Within DFT (r2SCAN), monoclinic Tl4Ca3O9 (C2/m) is found to have a magnetization M of 0.0 μ_B/atom.

Within DFT (PBE), SbF3 (R-3) is found to have a magnetization M of 0.0 μ_B/atom.

Li7Rh2Ga (Imma) was studied in DFT (PBE), where its magnetization M equals 0.0 μ_B/atom.

Within r²SCAN+U, cubic KTi2F6 (Fm-3m) is found to have a magnetization M of 0.3 μ_B/atom.

rhombohedral Cs2NaP (R3m) was studied in r²SCAN+rVV10, where its magnetization M equals 0.0 μ_B/atom.

monoclinic MgMnO2 (C2/m) was studied in r²SCAN+U, where its magnetization M equals 0.0 μ_B/atom.

orthorhombic Rb4CuO2I2 (Ibam) was studied in r²SCAN+rVV10, where its magnetization M equals 0.0 μ_B/atom.

Within r²SCAN+rVV10, tetragonal Bi3O4I (P4/mmm) is found to have a magnetization M of 0.0 μ_B/atom.

cubic RbTlCa2F6 (Fm-3m) was studied in DFT (r2SCAN), where its magnetization M equals 0.0 μ_B/atom.

Within DFT (r2SCAN), TiMnH4 (P4/mmm) is found to have a magnetization M of 0.0 μ_B/atom.

cubic cesium nickel tribromide (CsNiBr3) (Pm-3m) was studied in r²SCAN+rVV10, where its magnetization M equals 0.0 μ_B/atom.

Within DFT (PBE), tetragonal PtSBr2 (P-4m2) is found to have a magnetization M of 0.0 μ_B/atom.